According to HSE06 (partly with r²SCAN force constants) + T-matrix and Boltzmann transport, a substitutional Er impurity at the Si site in β-trisilicon tetranitride (-1 charge state, 1 × 10²⁰ defects per cm³, excluding scattering by free carriers, isotropic average) (remark: the same calculation in r2SCAN missed its lab check on dopants that give free carriers; the defect's scattering is probably a little low; this method makes the pure crystal's conductivity far too high) has an extra thermal resistivity at T = 300 K of 15 m K/kW.